r²SCAN+rVV10 predicts that a film of SrH2(011) on LaAsTe(101) has a work of separation W_sep of 0.933 J/m2, a minimum distance across the interface d_min of 2.38 Å and an interface dipole barrier of -0.464 eV.
r²SCAN+rVV10 gives a film of CdBr2(0001) on BeTe(111)B a work of separation W_sep of 0.184 J/m2, a minimum distance across the interface d_min of 4.04 Å and an interface dipole barrier of -0.0235 eV.
r²SCAN+rVV10 predicts that a film of Ti6O(10-11) on Cu(110), fit 3 has a work of separation W_sep of 3.84 J/m2, a minimum distance across the interface d_min of 2.42 Å and a Φ(Ti6O) − Φ(Cu) of -1.02 eV.
r²SCAN+rVV10 gives a film of NaCl(100) on Ga2Te5(101) a work of separation W_sep of 0.170 J/m2, a minimum distance across the interface d_min of 3.19 Å and an interface dipole barrier of -0.0857 eV.
r²SCAN+rVV10 gives C2/m In2Si2O7(110) on Pnma MoO3(100) a work of separation W_sep of 0.313 J/m2, a minimum distance across the interface d_min of 2.53 Å and an interface dipole barrier of 0.497 eV.
r²SCAN+rVV10 gives a film of InBr(110) on CuGaSe2(110) a work of separation W_sep of 0.430 J/m2, a minimum distance across the interface d_min of 2.42 Å and an interface dipole barrier of -0.741 eV.
r²SCAN+rVV10 predicts that a film of La2Si2O7(001) on TlI(010), fit 2 has a work of separation W_sep of 0.686 J/m2, a minimum distance across the interface d_min of 2.52 Å and an interface dipole barrier of -0.651 eV.
r²SCAN+rVV10 gives a film of WSi2(001) on hexagonal La(0001) a work of separation W_sep of 3.57 J/m2, a minimum distance across the interface d_min of 2.89 Å and a Φ(WSi2) − Φ(La) of 1.23 eV.
r²SCAN+rVV10 gives a film of LiO(10-10) on AlAs(110) a work of separation W_sep of 0.199 J/m2, a minimum distance across the interface d_min of 2.73 Å and an interface dipole barrier of -0.846 eV.
r²SCAN+rVV10 predicts that a film of CaTiO3(010) on KPrO2(10-14), fit 2 has a work of separation W_sep of 2.55 J/m2, a minimum distance across the interface d_min of 1.90 Å and an interface dipole barrier of 2.93 eV.
r²SCAN+rVV10 gives a film of HfO2(010) (Pbca) on Cs2ZrCl6(100) a work of separation W_sep of 0.441 J/m2, a minimum distance across the interface d_min of 2.63 Å and an interface dipole barrier of 1.97 eV.
r²SCAN+rVV10 predicts that a film of Li(111) on Ti3O(0001) has a work of separation W_sep of 2.25 J/m2, a minimum distance across the interface d_min of 1.96 Å and a Φ(Li) − Φ(Ti3O) of -1.77 eV.
r²SCAN+rVV10 gives I41/a NbO2(100) on P42/mnm MgF2(100) a work of separation W_sep of 0.921 J/m2, a minimum distance across the interface d_min of 1.96 Å and an interface dipole barrier of -0.549 eV.
r²SCAN+rVV10 gives a film of La2SiO5(010) on ScPtSb(110) a work of separation W_sep of 1.42 J/m2, a minimum distance across the interface d_min of 2.05 Å and an interface dipole barrier of -2.06 eV.
r²SCAN+rVV10 predicts that a film of CuAl2(110) on Ti3AlN(100) has a work of separation W_sep of 2.72 J/m2, a minimum distance across the interface d_min of 2.47 Å and a Φ(CuAl2) − Φ(Ti3AlN) of 0.315 eV.
r²SCAN+rVV10 gives Fm-3m Al(100) on Pm-3m MgPd(100) a work of separation W_sep of 3.48 J/m2, a minimum distance across the interface d_min of 2.36 Å and a Φ(Al) − Φ(MgPd) of -0.221 eV.